When tetragonal TiTl2FCl4 (space group P4/mmm) is calculated with BEEF-vdW, the net magnetic moment μ is 0.1 Bohr magnetons per atom.
When tetragonal AlAgCo2 (space group P4/mmm) (on the lattice of Co2CuAl) is calculated with HSE06 (remark: doubtful: it relaxed to a cell whose proportions differ from the given one's by over 8%), the net magnetic moment μ is 0.8 Bohr magnetons per atom.
We ran LDA on cubic CoFeTiGe (space group F-43m) and found that its net magnetic moment μ is 0.2 Bohr magnetons per atom.
When monoclinic Ni7Co5 (space group C2/m) is calculated with r2SCAN, the net magnetic moment μ is 1.2 Bohr magnetons per atom.
We ran PBEsol+SOC on tetragonal CuCoTi2 (space group P4/mmm) and found that its net magnetic moment μ is 0.1 Bohr magnetons per atom.
When monoclinic VBaI4 (space group P2/m) (spins parallel) is calculated with r2SCAN+D3(BJ), the net magnetic moment μ is 0.5 Bohr magnetons per atom.
We ran HSE06 on Sc2MnZrO6 (space group R3) (on the lattice of Sc2MnTiO6) and found that its net magnetic moment μ is 0.5 Bohr magnetons per atom.
We ran mBEEF on orthorhombic NiPd5Fe6 (space group Immm) and found that its net magnetic moment μ is 1.7 Bohr magnetons per atom.
We ran PBEsol on monoclinic FeNa2GeS4 (space group C2) (spins up-up-down) and found that its net magnetic moment μ is 0.2 Bohr magnetons per atom.
When Mn5Co6Ga (space group Cmmm) is calculated with PBEsol, the net magnetic moment μ is 1.7 Bohr magnetons per atom.
When Fe3CoNi8 (space group Cmmm) is calculated with r2SCAN+rVV10, the net magnetic moment μ is 1.4 Bohr magnetons per atom.
We ran PBEsol+SOC on tetragonal CrRuLaSi2 (space group I-4m2) and found that its net magnetic moment μ is 0.4 Bohr magnetons per atom.
When antiperovskite Co4N (-1% uniaxial strain along [001]) is calculated with MS-PBEl, the net magnetic moment μ is 1.3 Bohr magnetons per atom.
When monoclinic RuMnCl6 (space group C2/m) (on the lattice of MnRuBr6) is calculated with r2SCAN+rVV10, the net magnetic moment μ is 0.9 Bohr magnetons per atom.
We ran PBEsol+SOC on CeCuPb (space group P63/mmc) and found that its net magnetic moment μ is 0.3 Bohr magnetons per atom.
When Li4CoN2 (space group Immm) is calculated with optB86b-vdW, the net magnetic moment μ is 0.3 Bohr magnetons per atom.